r2SCAN predicts that LaRe on amorphous HfO2 (remark: a learned potential made the glass; this method failed a lab check: effective work function on HfO₂) has an effective work function (EWF) of 3.36 eV.
r²SCAN+rVV10 with HSE06 band edges gives orthorhombic GeF2(100) on rhombohedral KBrO3(11-20) a valence band offset (GeF2 relative to KBrO3) of 0.610 eV and a conduction band offset (GeF2 relative to KBrO3) of 0.968 eV.